* Sr5As2O2 in No. 55: r2SCAN volumetric mass density 4.49 g/cm3, atomization energy per atom 4.34 eV/atom
* Au2VSb in No. 12: r2SCAN+rVV10 volumetric mass density 12.20 g/cm3, ΔE vs. competing phases 126 meV atom⁻¹, atomization energy per atom 3.86 eV/atom, DOS(EF) 0.45 per eV per atom
* Mn2CuAl in No. 12: r2SCAN volumetric mass density 6.13 g/cm3, ΔE vs. competing phases 58 meV atom⁻¹, atomization energy per atom 3.65 eV/atom, DOS(EF) 0.40 per eV per atom
* MnZrGeN3 in P-1: r2SCAN volumetric mass density 5.73 g/cm3, ΔE vs. competing phases 153 meV atom⁻¹, atomization energy per atom 5.32 eV/atom